Calculations on Mo(cyclo[CCHCHCHCH])CpCl2 adsorbed on Mo(110) with rev-vdW-DF2 (remark: some starts fell apart, so it may be short-lived) yield a shortest bond from adsorbate Mo to surface Mo of 2.41 Å, a shortest bond from adsorbate C to surface Mo of 2.19 Å, a shortest bond from adsorbate Cl to surface Mo of 2.55 Å, a longest Mo-C bond length within the adsorbate of 2.46 Å, a longest C-C bond length within the adsorbate of 1.51 Å and a Mo-Cl bond length within the adsorbate of 2.42 Å.